{"formula": "Cu2CdGeTeSe3", "sg": "#8", "case": "(20-1)-oriented surface, terminated by Ge over CdSe2, from the bulk band edges", "xc": "r2SCAN+rVV10", "EA [eV]": 5.0}
{"formula": "BaBAsS4", "sg": "#62", "case": "(100)-oriented surface, terminated by S over BAs, 2 S and S, from the bulk band edges", "xc": "HSE06", "EA [eV]": 3.8}